Calculated properties

## ZrSn$_2$SiO$_8$ in Cm, monoclinic
DFT-PBE results
mean electron mass: 1.15 m_e